Simulation summary

| compound | space group | theory | result |
|---|---|---|---|
| ZnAl₂C | R-3m | MACE-MPA-0 (machine-learned potential) | lowest optical phonon frequency at Γ (imaginary shown as negative) 52.85 cm-1 |
| Rb₂TeCl₄I₂ | I4/m | HSE06 | average electron effective mass 0.74 m_0 |